Computed values

- sulfur interstitial in the subsurface region of Cu(100), S: 1.7 at./nm², strongest-binding site 2.15–4.3 Å deep: rev-vdW-DF2 (remark: this method missed its lab check on pure metals) ΔE_abs of S vs. gas-phase H2S − H2 (negative = exothermic) 2.30 eV, energy relative to adsorbed S 4.13 eV
- subsurface interstitial N under the Al/Ru-terminated RuAl(110) surface, 1.3 N atoms/nm², most stable site up to 2.15 Å deep: rev-vdW-DF2 (remark: this method missed its lab check on pure metals) N absorption energy E_abs referenced to gas-phase NH3 − 3/2 H2 (negative values are exothermic) 1.08 eV, energy relative to adsorbed N 1.18 eV
- interstitial carbon beneath the stepped Ru(10-15) surface, 1.0 C/nm², most stable site at depth ≤ 2.15 Å: RPBE on rescaled rev-vdW-DF2 geometries (remark: the same calculation in rev-vdW-DF2 missed its lab check on pure metals) absorption energy (C referenced to gas-phase CH4 − 2 H2, negative = exothermic) 2.15 eV, energy relative to adsorbed C 0.77 eV
- sub-surface interstitial hydrogen below tetragonal MoSi2(110) with Mo/Si termination, H: 1.9 at./nm², strongest-binding site 2.15–4.3 Å deep: r2SCAN+rVV10 on rescaled rev-vdW-DF2 geometries (remark: the same calculation in rev-vdW-DF2 missed its lab check on pure metals) E_abs(H) vs. ½ H2(g) (exothermic if < 0) 1.02 eV, energy relative to adsorbed H 1.32 eV
- interstitial S in the subsurface of Si-terminated TaSi2(10-12), 1.0 S/nm², most stable site at depth ≤ 2.15 Å: BEEF-vdW on rescaled rev-vdW-DF2 geometries (remark: the same calculation in rev-vdW-DF2 missed its lab check on pure metals; a host atom moved far off its site; metastable, as a structure with a displaced host atom lies over 1 eV lower) ΔE_abs of S vs. gas-phase H2S − H2 (negative = exothermic) 3.58 eV, energy relative to adsorbed S 5.64 eV
- subsurface interstitial P under the Si-terminated IrSi(011) surface, axes b < a < c, 1.3 P atoms/nm², most stable site 2.15 to 4.3 Å deep: BEEF-vdW on rescaled rev-vdW-DF2 geometries (remark: the same calculation in rev-vdW-DF2 missed its lab check on pure metals; a whole plane shifted sideways, so it may depend on the slab's size) P absorption energy E_abs referenced to gas-phase PH3 − 3/2 H2 (negative values are exothermic) 2.09 eV, energy relative to adsorbed P 2.79 eV
- subsurface interstitial F under the Co/Si-terminated CoSi2(110) surface, 1.2 F atoms/nm², most stable site 2.15 to 4.3 Å deep: r2SCAN+rVV10 on rescaled rev-vdW-DF2 geometries (remark: the same calculation in rev-vdW-DF2 missed its lab check on pure metals) energy of absorption per F atom from HF gas, releasing ½ H2 gas (negative for exothermic uptake) 2.53 eV, energy relative to adsorbed F 3.83 eV
- nitrogen interstitial in the subsurface region of W(100), 1.2 N/nm², most stable site at depth ≤ 2.15 Å: r2SCAN+rVV10 on rescaled rev-vdW-DF2 geometries (remark: the same calculation in rev-vdW-DF2 missed its lab check on pure metals) N absorption energy E_abs referenced to gas-phase NH3 − 3/2 H2 (negative values are exothermic) 1.40 eV, energy relative to adsorbed N 2.57 eV
- subsurface interstitial B under the Si-terminated MnP-type RhSi(011) surface, axes b < a < c, 1.3 B atoms/nm², most stable site 2.15 to 4.3 Å deep: rev-vdW-DF2 (remark: this method missed its lab check on pure metals) B absorption energy E_abs referenced to gas-phase BH3 − 3/2 H2 (negative values are exothermic) 0.15 eV, energy relative to adsorbed B 0.23 eV
- subsurface interstitial Cl under the N-terminated ε-TaN(10-11) surface, 1.2 Cl atoms/nm², most stable site 2.15 to 4.3 Å deep: r2SCAN+rVV10 on rescaled rev-vdW-DF2 geometries (remark: the same calculation in rev-vdW-DF2 missed its lab check on pure metals; metastable, as a structure with a displaced host atom lies lower) energy of absorption per Cl atom from HCl gas, releasing ½ H2 gas (negative for exothermic uptake) 7.56 eV, energy relative to adsorbed Cl 10.18 eV
- subsurface interstitial N under the Si/Ti-terminated TiSi(210) surface, axes b < c < a, 1.0 N atoms/nm², most stable site 2.15 to 4.3 Å deep: r2SCAN+rVV10 on rescaled rev-vdW-DF2 geometries (remark: the same calculation in rev-vdW-DF2 missed its lab check on pure metals) N absorption energy E_abs referenced to gas-phase NH3 − 3/2 H2 (negative values are exothermic) 1.02 eV, energy relative to adsorbed N 1.31 eV